When S_Ni at the (110) twin boundary of MnP-type NiSi (substitutional at the most compressed Ni site, one solute per 0.68 nm²) is calculated with DFT (r2SCAN) (remark: not checked against measurements), the E<sub>seg</sub> vs. substitutional solute in bulk NiSi (E<sub>seg</sub> < 0: segregation favored) is -0.03 eV.